Computed values

## orthorhombic YCoO₃, point defect Co_{Y}, at the chemical potentials of the host's decomposition phases
r2SCAN with HSE06 band edges results
remark: further charges may be stable
energy of defect formation with the Fermi level at the gap centre: 1.38 eV

## hexagonal La₃CuSnSe₇ (P6₃, No. 173), point defect Er_{La}
HSE06 hybrid DFT results
remark: 4f levels left out
ε(2-/4-) − E_v: 2.12 eV
E_c − ε(2-/4-): 0.06 eV

## monoclinic Ti₅N₂ (C2/c, No. 15)
r2SCAN meta-GGA results
average volume per atom: 13.1 Å3/atom

## (100)-oriented tetragonal La₂MgGa₇ surface (P4̄m2, No. 115), terminated by LaGa₄ over LaMgGa₃ and, on the other side, terminated by LaMgGa₃ over LaGa₄
r2SCAN meta-GGA results
surface energy averaged over both terminations: 0.81 J/m²
mean surface stress (f_xx + f_yy)/2 (tension positive): 1.7 N/m

## monoclinic Cu₂MgSiTeSe₃ (Cm, No. 8), point defect P_{Si}
HSE06 hybrid DFT results
ε(+/0) − E_v: 0.94 eV
E_c − ε(+/0): 0.84 eV
ε(0/-) − E_v: 1.23 eV
E_c − ε(0/-): 0.55 eV

## diamond cubic Si, point defect Clᵢ
HSE06 hybrid DFT results
total magnetisation (charge state +1): 0 μB
total magnetisation (charge state 0): 1 μB

## 2H-MoS2 (P63/mmc), Cl on S's site, in the growth that favours it most
r2SCAN+rVV10 with HSE06 band edges results
energy of defect formation with the Fermi level at the gap centre: 1.24 eV

## Y5GaS9 (P-1), (001) surface, ending in 2 S over Y, from the bulk band edges
HSE06 hybrid DFT results
conduction band minimum below the vacuum level: 3.92 eV